Relaxed structures from a DFT study of As substituting for Si at the coincidence interface of Si-terminated NiSi2(111) with N-terminated TiN(111)

They can include metastable forms and reference structures, such as a clean host or a free molecule. Learned potentials proposed many of the starting structures, and made any amorphous part.

A periodic cell (AsN48Ni36Si71Ti36), relaxed in r2SCAN with the first 45 atoms held:
192
Lattice="9.52 3.2978 0 -7.616 6.5957 0 -0.0159 -0.3525 24.9285" pbc="T T T"
Ti 0.306 1.656 19.233
Ti 2.287 3.661 19.218
Ti -0.454 4.377 19.205
Ti -3.348 4.911 19.335
Ti -6.318 5.461 19.349
Ti 3.211 0.944 19.36
Ti -2.504 2.222 19.355
Ti 8.033 2.756 19.421
Ti 5.094 3.204 19.421
Ti 4.212 5.913 19.357
Ti 1.45 6.527 19.365
Ti -1.447 7.036 19.392
N 1.895 2.041 20.399
N -0.888 2.814 20.391
N 1.159 4.834 20.39
N 4.813 1.485 20.456
N 6.697 3.858 20.46
N -1.688 5.34 20.525
N 0.177 7.631 20.457
N 0.099 0.089 20.561
N -3.789 3.319 20.61
N 3.753 4.257 20.557
N -4.71 5.871 20.609
N 3.059 7.093 20.62
Si -4.98 4.329 21.495
Si 1.004 1.163 21.707
Si -1.187 4.036 21.697
Si 2.369 4.491 21.696
Si 6.536 4.207 22.139
Si 0.58 7.601 22.135
Si -3.011 7.752 22.138
Ni -3.132 3.182 22.677
Ni -4.908 6.486 22.681
Ni 2.627 6.594 22.68
Ni 0.74 3.223 22.897
Ni 8.427 3.162 22.915
Ni 4.562 3.312 22.918
Ni -1.251 6.493 22.939
Si -1.142 2.089 23.432
Si 2.664 2.154 23.442
Si 0.696 5.419 23.445
Si 6.453 2.124 23.494
Si -3.08 5.336 23.52
Si 4.481 5.473 23.521
Si 2.723 8.744 23.526
Si -3.082 3.576 0.055
Si -4.921 6.858 0.058
Si 2.672 6.926 0.06
Si 0.765 3.587 0.179
Si 4.541 3.639 0.196
Si 8.428 3.595 0.192
Si -1.168 6.84 0.209
Ni 2.679 2.444 0.907
Ni -1.181 2.505 0.899
Ni 6.471 2.493 0.903
Ni 0.795 5.815 0.903
Ni -3.07 5.747 0.961
Ni 4.55 5.834 0.958
Ni 2.706 9.093 0.956
Si 0.751 1.407 1.665
Si -4.956 4.7 1.741
Si -1.129 4.693 1.661
Si 2.665 4.675 1.652
Si 6.458 4.702 1.672
Si -3.045 7.965 1.684
Si 0.777 8 1.669
Si -1.153 2.509 3.23
Si 2.673 2.487 3.238
Si 6.474 2.503 3.247
Si 0.776 5.802 3.227
Si -3.065 5.788 3.269
Si 4.579 5.829 3.264
Si 2.673 9.107 3.26
Ni 0.744 1.423 3.987
Ni -1.125 4.708 3.978
Ni 2.681 4.686 3.963
Ni 6.482 4.707 3.998
Ni -3.045 7.987 4.021
Ni 0.763 7.995 3.991
Ni -4.964 4.724 4.074
Si -3.03 3.606 4.772
Si 0.766 3.607 4.773
Si 4.6 3.614 4.775
Si 8.379 3.611 4.783
Si -4.994 6.939 4.829
Si -1.135 6.881 4.787
Si 2.66 6.885 4.78
Si 2.715 4.712 6.305
Si 0.759 7.98 6.327
Si 0.665 1.477 6.424
Si -1.134 4.665 6.376
Si -4.988 4.763 6.385
Si 6.564 4.763 6.42
Si -3.056 8.023 6.355
Ni 8.374 3.526 7.049
Ni -3.089 3.677 7.018
Ni 0.834 3.686 7.019
Ni 4.625 3.628 7.052
Ni -1.153 6.902 7.079
Ni 2.669 6.882 7.07
Ni -5.005 6.984 7.133
Si -3.081 5.865 7.831
Si 6.463 2.503 7.887
Si 2.734 2.592 7.91
Si 4.579 5.802 7.862
Si 0.745 5.865 7.88
Si 2.643 9.066 7.901
Ni -1.154 2.468 8.336
Si -3.023 3.678 9.278
As 0.711 3.639 9.368
Si 8.306 3.559 9.388
Si 4.609 3.636 9.494
Si 2.544 6.76 9.496
Si -1.239 6.94 9.485
Si -5.138 7.098 9.538
Ni 6.46 2.473 10.142
Ni 4.625 5.812 10.133
Ni -3.174 5.964 10.069
Ni 0.434 1.533 10.226
Ni 2.712 2.717 10.227
Ni 0.523 5.772 10.199
Ni 2.523 8.936 10.183
Si -4.931 4.717 10.5
Si -1.463 2.632 10.791
Si 4.567 1.527 11.208
Si 0.502 7.828 11.245
Si -1.478 5.033 11.34
Si 6.477 4.279 11.438
Si 2.332 3.754 12.228
Si 0.412 1.581 12.342
Si -6.224 5.448 12.341
Si 4.296 6.024 12.287
N 4.764 1.559 12.998
N 0.197 7.665 13.016
N 6.689 3.834 13.139
N 3.78 4.444 13.082
N 1.167 4.774 13.148
N -1.776 5.335 13.051
N 3.073 7.128 13.11
N 0.236 -0.014 13.159
N 1.902 2.205 13.163
N -0.77 2.544 13.246
N -3.846 3.169 13.268
N -4.805 5.955 13.264
Ti -0.183 5.959 14.13
Ti -3.094 6.49 14.14
Ti 6.42 2.072 14.175
Ti -2.163 3.709 14.221
Ti -1.276 0.977 14.377
Ti 3.63 2.625 14.355
Ti 5.468 4.806 14.412
Ti 1.611 8.175 14.386
Ti 1.729 0.52 14.534
Ti 0.683 3.276 14.45
Ti -4.944 4.345 14.514
Ti 2.592 5.468 14.458
N -0.574 4.352 15.534
N -1.488 7.056 15.459
N 3.328 1.009 15.59
N 0.378 1.572 15.633
N -2.478 2.108 15.587
N 7.984 2.658 15.579
N 5.165 3.175 15.582
N 2.327 3.772 15.605
N -3.357 4.87 15.563
N 1.325 6.552 15.576
N -6.278 5.438 15.657
N 4.197 5.963 15.658
Ti -1.819 5.428 16.744
Ti 4.846 1.554 16.823
Ti 2.01 2.128 16.841
Ti -0.883 2.662 16.817
Ti 1.033 4.912 16.805
Ti 0.104 7.632 16.822
Ti 0.084 -0.08 16.869
Ti -3.738 3.203 16.852
Ti 6.721 3.75 16.855
Ti 3.895 4.332 16.863
Ti -4.631 5.969 16.852
Ti 2.943 7.103 16.882
N 0.712 3.237 17.99
N -2.14 3.809 18.037
N 1.661 0.468 18.063
N -1.248 1.037 18.078
N 6.433 2.118 18.137
N 3.61 2.619 18.08
N -4.985 4.33 18.106
N 5.469 4.851 18.114
N 2.64 5.423 18.062
N -0.206 6.019 18.056
N -3.049 6.52 18.092
N 1.652 8.192 18.113

A periodic cell (AsN48Ni36Si71Ti36), relaxed in r2SCAN with the first 45 atoms held:
192
Lattice="9.52 3.2978 0 -7.616 6.5957 0 -0.0159 -0.3525 24.9285" pbc="T T T"
Ti 0.306 1.656 19.233
Ti 2.287 3.661 19.218
Ti -0.454 4.377 19.205
Ti -3.348 4.911 19.335
Ti -6.318 5.461 19.349
Ti 3.211 0.944 19.36
Ti -2.504 2.222 19.355
Ti 8.033 2.756 19.421
Ti 5.094 3.204 19.421
Ti 4.212 5.913 19.357
Ti 1.45 6.527 19.365
Ti -1.447 7.036 19.392
N 1.895 2.041 20.399
N -0.888 2.814 20.391
N 1.159 4.834 20.39
N 4.813 1.485 20.456
N 6.697 3.858 20.46
N -1.688 5.34 20.525
N 0.177 7.631 20.457
N 0.099 0.089 20.561
N -3.789 3.319 20.61
N 3.753 4.257 20.557
N -4.71 5.871 20.609
N 3.059 7.093 20.62
Si -4.98 4.329 21.495
Si 1.004 1.163 21.707
Si -1.187 4.036 21.697
Si 2.369 4.491 21.696
Si 6.536 4.207 22.139
Si 0.58 7.601 22.135
Si -3.011 7.752 22.138
Ni -3.132 3.182 22.677
Ni -4.908 6.486 22.681
Ni 2.627 6.594 22.68
Ni 0.74 3.223 22.897
Ni 8.427 3.162 22.915
Ni 4.562 3.312 22.918
Ni -1.251 6.493 22.939
Si -1.142 2.089 23.432
Si 2.664 2.154 23.442
Si 0.696 5.419 23.445
Si 6.453 2.124 23.494
Si -3.08 5.336 23.52
Si 4.481 5.473 23.521
Si 2.723 8.744 23.526
Si -3.091 3.572 0.056
Si -4.931 6.853 0.059
Si 2.66 6.921 0.06
Si 0.754 3.578 0.179
Si 4.529 3.633 0.196
Si 8.417 3.589 0.193
Si -1.181 6.834 0.21
Ni 2.668 2.438 0.912
Ni -1.192 2.498 0.901
Ni 6.457 2.488 0.902
Ni 0.781 5.805 0.901
Ni -3.084 5.741 0.964
Ni 4.538 5.831 0.954
Ni 2.693 9.087 0.957
Si 2.654 4.67 1.649
Si 0.737 1.399 1.667
Si -4.972 4.693 1.744
Si -1.144 4.686 1.664
Si 6.443 4.696 1.671
Si -3.057 7.957 1.69
Si 0.761 7.99 1.665
Si -1.174 2.497 3.232
Si 2.654 2.475 3.245
Si 6.451 2.49 3.246
Si 0.753 5.785 3.226
Si -3.09 5.776 3.274
Si 4.557 5.822 3.26
Si 2.647 9.095 3.263
Ni 0.719 1.412 3.99
Ni -1.153 4.694 3.983
Ni 2.666 4.679 3.957
Ni 6.457 4.697 3.994
Ni -3.063 7.971 4.028
Ni 0.735 7.974 3.982
Ni -4.992 4.713 4.078
Si -3.061 3.595 4.773
Si 0.747 3.598 4.765
Si 4.576 3.598 4.777
Si 8.353 3.59 4.767
Si -5.02 6.928 4.835
Si -1.159 6.862 4.805
Si 2.631 6.874 4.787
Si 2.683 4.696 6.301
Si 0.713 7.941 6.325
Si 0.612 1.473 6.448
Si -1.162 4.627 6.389
Si -5.038 4.75 6.392
Si 6.522 4.738 6.404
Si -3.093 7.997 6.367
Ni 8.322 3.482 7.019
Ni -3.146 3.655 7.008
Ni 0.815 3.68 7.012
Ni 4.582 3.594 7.051
Ni -1.182 6.86 7.105
Ni 2.611 6.863 7.081
Ni -5.058 6.974 7.136
Si 4.514 5.771 7.837
Si -3.136 5.866 7.827
Si 6.428 2.482 7.887
Si 2.661 2.599 7.938
Si 0.711 5.79 7.941
Si 2.589 9.051 7.902
Ni -1.078 2.444 8.172
As -2.886 3.582 9.335
Si 0.659 3.636 9.338
Si 8.297 3.609 9.351
Si 4.571 3.64 9.496
Si 2.532 6.778 9.503
Si -1.224 6.957 9.498
Si -5.175 7.117 9.533
Ni 6.461 2.509 10.142
Ni 4.616 5.83 10.113
Ni -3.171 5.992 10.079
Ni 0.355 1.616 10.222
Ni 2.659 2.732 10.225
Ni 0.538 5.754 10.215
Ni 2.5 8.976 10.189
Si -4.954 4.743 10.482
Si 4.57 1.554 11.212
Si 0.503 7.841 11.248
Si -1.327 2.707 11.332
Si -1.462 5.107 11.368
Si 6.508 4.294 11.455
Si 2.325 3.776 12.206
Si 0.546 1.503 12.319
Si -6.192 5.425 12.347
Si 4.316 6.02 12.276
N 4.774 1.567 13.002
N 0.206 7.673 13.021
N -0.767 2.534 13.102
N 3.783 4.445 13.07
N 1.164 4.777 13.144
N -1.775 5.368 13.083
N 3.087 7.119 13.108
N 0.268 -0.033 13.161
N 1.935 2.207 13.162
N 6.702 3.83 13.152
N -3.832 3.169 13.268
N -4.788 5.953 13.276
Ti -0.176 5.967 14.143
Ti 6.438 2.08 14.188
Ti -3.087 6.504 14.15
Ti 3.644 2.63 14.348
Ti -2.179 3.747 14.278
Ti -1.257 0.974 14.373
Ti 0.687 3.278 14.429
Ti 5.481 4.812 14.41
Ti 1.624 8.169 14.384
Ti -4.933 4.34 14.514
Ti 2.597 5.465 14.454
Ti 1.741 0.508 14.556
N -0.565 4.352 15.532
N -1.481 7.061 15.472
N 3.336 1.016 15.595
N 0.374 1.581 15.608
N -2.469 2.108 15.584
N 7.99 2.662 15.573
N 5.169 3.179 15.582
N 2.322 3.772 15.593
N -3.354 4.877 15.577
N 1.332 6.553 15.577
N -6.27 5.435 15.661
N 4.202 5.961 15.657
Ti 4.848 1.556 16.83
Ti 2.005 2.13 16.833
Ti -0.877 2.661 16.811
Ti 1.032 4.911 16.799
Ti -1.808 5.429 16.751
Ti 0.112 7.639 16.823
Ti 0.081 -0.072 16.862
Ti -3.736 3.2 16.856
Ti 6.72 3.756 16.852
Ti 3.895 4.331 16.859
Ti -4.618 5.964 16.855
Ti 2.945 7.106 16.883
N 0.712 3.237 17.989
N -2.137 3.807 18.036
N 1.664 0.467 18.061
N -1.246 1.04 18.077
N 6.436 2.121 18.136
N 3.609 2.62 18.078
N -4.982 4.329 18.108
N 5.467 4.849 18.115
N 2.64 5.423 18.06
N -0.201 6.023 18.057
N -3.044 6.521 18.096
N 1.655 8.196 18.114

A periodic cell (N48Ni36Si72Ti36), relaxed in r2SCAN with the first 45 atoms held:
192
Lattice="9.52 3.2978 0 -7.616 6.5957 0 -0.0159 -0.3525 24.9285" pbc="T T T"
Ti 0.306 1.656 19.233
Ti 2.287 3.661 19.218
Ti -0.454 4.377 19.205
Ti -3.348 4.911 19.335
Ti -6.318 5.461 19.349
Ti 3.211 0.944 19.36
Ti -2.504 2.222 19.355
Ti 8.033 2.756 19.421
Ti 5.094 3.204 19.421
Ti 4.212 5.913 19.357
Ti 1.45 6.527 19.365
Ti -1.447 7.036 19.392
N 1.895 2.041 20.399
N -0.888 2.814 20.391
N 1.159 4.834 20.39
N 4.813 1.485 20.456
N 6.697 3.858 20.46
N -1.688 5.34 20.525
N 0.177 7.631 20.457
N 0.099 0.089 20.561
N -3.789 3.319 20.61
N 3.753 4.257 20.557
N -4.71 5.871 20.609
N 3.059 7.093 20.62
Si -4.98 4.329 21.495
Si 1.004 1.163 21.707
Si -1.187 4.036 21.697
Si 2.369 4.491 21.696
Si 6.536 4.207 22.139
Si 0.58 7.601 22.135
Si -3.011 7.752 22.138
Ni -3.132 3.182 22.677
Ni -4.908 6.486 22.681
Ni 2.627 6.594 22.68
Ni 0.74 3.223 22.897
Ni 8.427 3.162 22.915
Ni 4.562 3.312 22.918
Ni -1.251 6.493 22.939
Si -1.142 2.089 23.432
Si 2.664 2.154 23.442
Si 0.696 5.419 23.445
Si 6.453 2.124 23.494
Si -3.08 5.336 23.52
Si 4.481 5.473 23.521
Si 2.723 8.744 23.526
Si -3.084 3.568 0.059
Si -4.924 6.849 0.062
Si 2.668 6.917 0.063
Si 0.763 3.575 0.181
Si 4.538 3.629 0.199
Si 8.426 3.585 0.196
Si -1.173 6.829 0.212
Ni 2.677 2.433 0.916
Ni -1.184 2.495 0.907
Ni 6.467 2.483 0.907
Ni 0.789 5.803 0.908
Ni -3.075 5.736 0.97
Ni 4.547 5.825 0.961
Ni 2.703 9.081 0.963
Si 0.747 1.395 1.673
Si -1.134 4.682 1.672
Si 2.663 4.664 1.657
Si 6.454 4.69 1.679
Si -3.047 7.952 1.696
Si 0.772 7.987 1.677
Si -4.961 4.687 1.753
Si -1.158 2.49 3.242
Si 0.769 5.779 3.237
Si 2.672 2.466 3.251
Si 6.47 2.482 3.256
Si -3.073 5.767 3.283
Si 4.574 5.811 3.271
Si 2.667 9.085 3.272
Ni 0.74 1.402 3.998
Ni -1.135 4.686 3.995
Ni 2.68 4.668 3.968
Ni 6.476 4.686 4.007
Ni -3.044 7.964 4.037
Ni 0.756 7.97 3.999
Ni -4.972 4.701 4.091
Si -3.039 3.583 4.793
Si 0.762 3.588 4.779
Si 4.593 3.59 4.79
Si 8.374 3.587 4.788
Si -4.998 6.918 4.845
Si -1.139 6.855 4.816
Si 2.651 6.861 4.802
Si 2.699 4.681 6.318
Si 0.744 7.938 6.347
Si -1.144 4.617 6.411
Si -5.002 4.728 6.41
Si 6.55 4.736 6.427
Si -3.063 7.986 6.381
Si 0.649 1.454 6.452
Ni 8.356 3.492 7.045
Ni -3.107 3.64 7.043
Ni 0.822 3.651 7.029
Ni 4.607 3.591 7.065
Ni 2.643 6.841 7.097
Ni -1.155 6.852 7.116
Ni -5.018 6.956 7.145
Si 6.457 2.473 7.892
Si 2.679 2.58 7.941
Si -3.099 5.825 7.851
Si 0.735 5.774 7.949
Si 4.568 5.773 7.88
Si 2.625 9.039 7.908
Ni -1.129 2.472 8.297
Si -2.924 3.63 9.346
Si 0.649 3.626 9.354
Si 8.313 3.59 9.389
Si 4.605 3.617 9.5
Si 2.559 6.744 9.514
Si -1.204 6.93 9.514
Si -5.138 7.117 9.55
Ni 6.482 2.482 10.145
Ni 4.667 5.791 10.146
Ni -3.163 5.971 10.084
Ni 0.41 1.58 10.216
Ni 2.673 2.752 10.223
Ni 0.564 5.734 10.227
Ni 2.543 8.945 10.186
Si -4.914 4.697 10.477
Si 4.577 1.546 11.207
Si -1.338 2.679 11.195
Si 0.529 7.829 11.248
Si -1.456 5.072 11.339
Si 6.488 4.31 11.422
Si 2.32 3.779 12.207
Si 0.522 1.515 12.319
Si -6.198 5.428 12.334
Si 4.306 6.02 12.288
N 4.77 1.57 12.998
N 0.208 7.672 13.019
N -0.78 2.539 13.082
N 6.688 3.838 13.132
N 3.776 4.446 13.076
N 1.161 4.781 13.145
N -1.774 5.357 13.058
N 3.081 7.123 13.109
N 0.261 -0.03 13.159
N 1.927 2.21 13.158
N -3.84 3.172 13.27
N -4.793 5.954 13.266
Ti -0.184 5.97 14.136
Ti -3.087 6.5 14.136
Ti 6.434 2.086 14.177
Ti 3.637 2.63 14.346
Ti -2.179 3.74 14.252
Ti -1.269 0.98 14.352
Ti 0.674 3.277 14.418
Ti 5.477 4.811 14.407
Ti 1.621 8.175 14.383
Ti 1.737 0.511 14.547
Ti -4.938 4.343 14.514
Ti 2.591 5.466 14.457
N -0.569 4.353 15.525
N -1.485 7.061 15.462
N 3.332 1.015 15.589
N 0.371 1.582 15.604
N -2.471 2.11 15.577
N 7.987 2.666 15.566
N 5.166 3.18 15.578
N 2.317 3.772 15.591
N -3.356 4.877 15.569
N 1.328 6.555 15.575
N -6.273 5.438 15.659
N 4.199 5.962 15.656
Ti -1.812 5.428 16.744
Ti 4.846 1.556 16.824
Ti 2.003 2.133 16.831
Ti -0.879 2.662 16.807
Ti 6.72 3.756 16.847
Ti 1.029 4.911 16.797
Ti 0.108 7.639 16.819
Ti 0.079 -0.071 16.858
Ti -3.737 3.201 16.852
Ti 3.895 4.333 16.858
Ti -4.623 5.967 16.853
Ti 2.943 7.108 16.882
N 0.71 3.237 17.987
N -2.138 3.808 18.034
N 1.662 0.468 18.059
N -1.247 1.041 18.075
N 6.434 2.122 18.134
N 3.608 2.62 18.076
N -4.983 4.33 18.106
N 5.467 4.85 18.113
N 2.638 5.424 18.058
N -0.204 6.023 18.055
N -3.046 6.521 18.093
N 1.653 8.197 18.112

A periodic cell (AsN48Ni36Si71Ti36), relaxed in r2SCAN with the first 45 atoms held:
192
Lattice="9.52 3.2978 0 -7.616 6.5957 0 -0.0159 -0.3525 24.9285" pbc="T T T"
Ti 0.306 1.656 19.233
Ti 2.287 3.661 19.218
Ti -0.454 4.377 19.205
Ti -3.348 4.911 19.335
Ti -6.318 5.461 19.349
Ti 3.211 0.944 19.36
Ti -2.504 2.222 19.355
Ti 8.033 2.756 19.421
Ti 5.094 3.204 19.421
Ti 4.212 5.913 19.357
Ti 1.45 6.527 19.365
Ti -1.447 7.036 19.392
N 1.895 2.041 20.399
N -0.888 2.814 20.391
N 1.159 4.834 20.39
N 4.813 1.485 20.456
N 6.697 3.858 20.46
N -1.688 5.34 20.525
N 0.177 7.631 20.457
N 0.099 0.089 20.561
N -3.789 3.319 20.61
N 3.753 4.257 20.557
N -4.71 5.871 20.609
N 3.059 7.093 20.62
Si -4.98 4.329 21.495
Si 1.004 1.163 21.707
Si -1.187 4.036 21.697
Si 2.369 4.491 21.696
Si 6.536 4.207 22.139
Si 0.58 7.601 22.135
Si -3.011 7.752 22.138
Ni -3.132 3.182 22.677
Ni -4.908 6.486 22.681
Ni 2.627 6.594 22.68
Ni 0.74 3.223 22.897
Ni 8.427 3.162 22.915
Ni 4.562 3.312 22.918
Ni -1.251 6.493 22.939
Si -1.142 2.089 23.432
Si 2.664 2.154 23.442
Si 0.696 5.419 23.445
Si 6.453 2.124 23.494
Si -3.08 5.336 23.52
Si 4.481 5.473 23.521
Si 2.723 8.744 23.526
Si -3.081 3.57 0.056
Si -4.921 6.853 0.059
Si 2.672 6.921 0.059
Si 0.766 3.58 0.179
Si 4.543 3.631 0.198
Si 8.43 3.587 0.193
Si -1.169 6.831 0.21
Ni 2.679 2.438 0.912
Ni -1.179 2.497 0.9
Ni 6.474 2.484 0.904
Ni 0.796 5.808 0.902
Ni -3.074 5.737 0.966
Ni 4.551 5.827 0.958
Ni 2.708 9.085 0.958
Si 0.752 1.397 1.667
Si -4.96 4.689 1.75
Si -1.127 4.686 1.657
Si 2.667 4.668 1.656
Si 6.459 4.693 1.67
Si -3.043 7.957 1.685
Si 0.78 7.99 1.674
Si -1.15 2.494 3.23
Si 2.675 2.473 3.244
Si 6.48 2.485 3.248
Si 0.78 5.787 3.228
Si -3.07 5.772 3.274
Si 4.578 5.813 3.265
Si 2.674 9.091 3.265
Ni 0.744 1.405 3.991
Ni -1.124 4.695 3.97
Ni 2.684 4.674 3.97
Ni 6.482 4.688 3.994
Ni -3.039 7.972 4.019
Ni 0.771 7.975 3.999
Ni -4.973 4.702 4.09
Si -3.028 3.589 4.76
Si 0.766 3.592 4.768
Si 4.601 3.597 4.779
Si 8.379 3.591 4.782
Si -4.989 6.925 4.827
Si -1.131 6.865 4.788
Si 2.657 6.862 4.811
Si 2.702 4.682 6.319
Si 0.757 7.951 6.344
Si 0.656 1.46 6.438
Si -1.134 4.639 6.365
Si -5 4.74 6.403
Si 6.555 4.742 6.404
Si -3.056 8.006 6.356
Ni 8.356 3.508 7.044
Ni 0.815 3.649 7.022
Ni -3.083 3.661 7.001
Ni 4.616 3.601 7.057
Ni 2.651 6.843 7.111
Ni -1.153 6.875 7.077
Ni -5 6.977 7.125
Si -3.084 5.855 7.819
Si 6.458 2.481 7.889
Si 2.691 2.594 7.932
Si 0.681 5.757 7.918
Si 4.625 5.771 7.853
Si 2.646 9.093 7.871
Ni -1.123 2.463 8.326
Si 0.7 3.608 9.348
Si -2.985 3.693 9.256
Si 8.328 3.55 9.386
Si 4.613 3.617 9.508
Si -1.205 6.923 9.476
Si -5.113 7.102 9.539
As 2.54 6.673 9.565
Ni 6.479 2.463 10.143
Ni -3.142 5.981 10.06
Ni 0.466 1.526 10.209
Ni 2.687 2.736 10.219
Ni 0.489 5.695 10.246
Ni 4.745 5.787 10.158
Ni 2.57 8.923 10.164
Si -4.846 4.722 10.542
Si -1.417 2.634 10.732
Si 4.572 1.534 11.207
Si -1.481 5.01 11.336
Si 0.453 7.81 11.286
Si 6.493 4.295 11.418
Si 2.31 3.775 12.21
Si 0.41 1.589 12.332
Si -6.232 5.452 12.333
Si 4.32 6.026 12.295
N 4.765 1.562 12.997
N 0.188 7.666 13.044
N 1.9 2.218 13.149
N 6.689 3.844 13.127
N 3.772 4.452 13.071
N -1.775 5.332 13.05
N 3.074 7.128 13.099
N 0.233 -0.009 13.151
N -0.766 2.549 13.247
N 1.159 4.785 13.157
N -3.836 3.174 13.279
N -4.806 5.955 13.255
Ti -0.189 5.959 14.143
Ti -3.095 6.495 14.136
Ti 6.413 2.082 14.181
Ti -2.158 3.71 14.223
Ti 3.625 2.634 14.345
Ti -1.277 0.979 14.37
Ti 0.685 3.276 14.449
Ti 5.471 4.808 14.413
Ti 1.614 8.179 14.394
Ti 1.728 0.523 14.526
Ti -4.945 4.35 14.512
Ti 2.591 5.473 14.454
N -0.573 4.353 15.536
N -1.491 7.058 15.463
N 3.326 1.013 15.584
N 0.38 1.574 15.631
N -2.477 2.109 15.587
N 7.984 2.662 15.579
N 5.162 3.178 15.579
N 2.328 3.776 15.603
N -3.358 4.873 15.563
N 1.325 6.555 15.579
N -6.277 5.442 15.654
N 4.197 5.966 15.656
Ti -1.822 5.43 16.746
Ti 4.845 1.556 16.82
Ti 2.011 2.13 16.839
Ti -0.882 2.664 16.816
Ti 1.035 4.914 16.804
Ti 0.103 7.635 16.823
Ti 0.085 -0.077 16.867
Ti -3.739 3.205 16.852
Ti 6.721 3.752 16.854
Ti 3.896 4.333 16.86
Ti -4.633 5.971 16.851
Ti 2.943 7.105 16.88
N 0.712 3.237 17.99
N -2.14 3.809 18.037
N 1.661 0.469 18.062
N -1.248 1.038 18.078
N 6.432 2.119 18.137
N 3.61 2.621 18.079
N -4.985 4.331 18.105
N 5.469 4.852 18.113
N 2.641 5.425 18.062
N -0.206 6.02 18.056
N -3.05 6.521 18.091
N 1.653 8.194 18.113
